DFT results

1. La16GeSi23O72 [Cm, No. 8]: r²SCAN net spin moment 0.00 μ_B/atom